r²SCAN+rVV10 with HSE06 band edges predicts that monolayer antimonene on a MoSi$_{2}$(110) electrode (remark: this method failed a lab check: a barrier's change between two contacts, against spectra) has a barrier height Φ$_{Bn}$ of 0.601 eV and a barrier height Φ$_{Bp}$ of 0.868 eV.

r²SCAN+rVV10 with HSE06 band edges gives monolayer α-In$_{2}$Se$_{3}$ (octahedral In down) on a Nb(110) electrode (remark: the sheet didn't stay whole; this method failed a lab check: a barrier's change between two contacts, against spectra) a barrier height Φ$_{Bn}$ of 0.534 eV and a barrier height Φ$_{Bp}$ of 1.00 eV.

r²SCAN with HSE06 band edges gives the Yb$_{3}$Ge$_{5}$/InGaP$_{2}$(001) interface (remark: this method failed a lab check: a barrier's change between two contacts on one III–V crystal; this method failed a lab check: a barrier's change between two nitrides or other such compounds on Si or Ge) a barrier height Φ$_{Bn}$ of 0.268 eV and a barrier height Φ$_{Bp}$ of 1.47 eV.

r²SCAN with HSE06 band edges predicts that Mo on CdSe(10-10) (remark: this method failed a lab check: a barrier's change between two contacts on one III–V crystal; this method failed a lab check: a barrier's change between two nitrides or other such compounds on Si or Ge) has a barrier height Φ$_{Bn}$ of -0.426 eV and a barrier height Φ$_{Bp}$ of 1.84 eV.